| Compound | System | Method | Remark | Result |
|---|---|---|---|---|
| SiO2/Si(111) interface | Si atom (bonded to 4 O at 1.59 to 1.65 Å; 4.0 Å from the defect's centre; 2.2 Å into the amorphous SiO2 from the interface) at an O dangling bond (backed by one Si) (charge +1; 4.2 Å into the amorphous SiO2 from the interface) in a stack | r2SCAN ΔSCF on HSE06 geometries | atoms' shifts narrowly missed their lab check; one small model of the interface; atoms move off their sites; the defect has rebonded away from its first site; a final state kept from drawing electrons into an empty level; the frozen core made Si's shifts 12% too large in test molecules; not converged with the cell's size | core-level Si 2p binding-energy shift (relative to the same atom without the defect) 0.40 eV |
| SiO2 on the polar faces of 4H-SiC | Si atom (bonded to 3 C at 1.83 to 1.88 Å and 1 N at 1.90 Å; bonded to the added N; 1.0 Å into the 4H-SiC from the interface at the Si face (0001) of 4H-SiC) at a C dangling bond (backed by three Si, a C adatom over a second-layer C) with N in place of the C (charge +2; 0.1 Å into the 4H-SiC from the interface at the Si face (0001) of 4H-SiC) in a stack | r2SCAN ΔSCF on HSE06 geometries | atoms' shifts narrowly missed their lab check; one small model of the interface; a final state kept from drawing electrons into an empty level; the frozen core made Si's shifts 12% too large in test molecules | core-level Si 2p binding-energy shift (relative to the mean line inside the 4H-SiC without the defect) 2.13 eV |